Calculated properties

| formula | space group | system | theory | remark | result |
|---|---|---|---|---|---|
| Y6NiSb2 | P-62m | neutral Y interstitial, 27-atom cell | LDA | doubtful | total magnetization of the cell 0.000 μ_B |
| Hf2Pt2GaBi | I-42d | (110) face, 4.5 Å film | LDA | doubtful: it includes the strain energy of another functional's geometry | E_surf 1.70 J/m^2 |
| HfCo6Ge4Si2 | P312 | zinc substitutional on germanium (site 1 of 3), 1 in 12 | r2SCAN+rVV10 | doubtful: the cells may differ in a second way, such as a distortion that only some of them made, so their differences needn't come from the stated change | density of states N(E) averaged over approximately EF ± 0.4 eV 0.508 states/eV per atom |
| CsIF6 | R-3 | (11-20) surface, 8.1 Å film | HISS | - | ionisation energy 9.01 eV |
| Pd3Au2In2Sn | R3m | (11-20) surface, 8.8 Å film | HSE06 | - | workfunction 4.38 eV |
| BaCu4As2 | R-3m | (10-10) face, 6.0 Å film | HSE06 | - | density of states N(E) averaged over approximately EF ± 0.2 eV 0.249 states/eV per atom |
| HfZr2MoC4 | R3m | neutral zirconium antisite on the hafnium site, 32-atom cell | optB86b-vdW | doubtful: the cells may differ in a second way, such as a distortion that only some of them made, so their differences needn't come from the stated change | density of states N(E) averaged over approximately EF ± 0.4 eV 0.273 states/eV per atom |
| CaY2ZrAs4 | P2/m | Si substituting for As (next to 1 Ca, 3 Y and 2 Zr), 1 in 16 | PBEsol | - | substitution energy E_sub 1.91 eV |
| PdAg3 | Pmmn | - | r2SCAN | - | density of states N(E) averaged over approximately EF ± 0.2 eV 0.240 states/eV per atom |
| Ca3PtGa3Sn2 | P31m | bismuth substitutional on tin, 1 in 6 | PBEsol | - | substitution energy E_sub -0.18 eV |
| SiGe | P-6m2 | neutral vacant germanium site (site 2 of 3), 36-atom cell | r2SCAN | doubtful: the moment doesn't fit the electron count, so bands are partly filled on this k-mesh | total magnetization of the cell 0.761 μ_B; maximum site-projected spin moment 0.177 μ_B |
| Sc4FeGa3 | P4/mmm | (110) face, 11.3 Å film | HSE06 | - | density of states N(E) averaged over approximately EF ± 0.2 eV 0.440 states/eV per atom |
| Sr5InGa5 | P-6m2 | neutral vacant strontium site (14-fold site), 33-atom cell, from the pure elements | PET-OMat-S (machine-learned potential) | - | formation enthalpy 0.93 eV |
| MnFe3 | P63/mmc | - | TM | - | density of states N(E) averaged over approximately EF ± 0.2 eV 0.942 states/eV per atom; DOS spin polarization near EF -64.16 %; maximum site-projected spin moment 3.548 μ_B |
| SrCaAuSi3 | Fmmm | neutral strontium antisite on the calcium site, 24-atom cell, from the pure elements | rev-vdW-DF2 | doubtful: it includes the strain energy of another functional's geometry | formation enthalpy -0.01 eV |
| TiCo7 | Fm-3m | neutral vacant cobalt site (next to 12 Co), 32-atom cell | GAM | doubtful | density of states N(E) averaged over approximately EF ± 0.4 eV 1.117 states/eV per atom; DOS spin polarization near EF -78.72 %; total magnetization of the cell 38.79 μ_B; maximum site-projected spin moment 1.972 μ_B |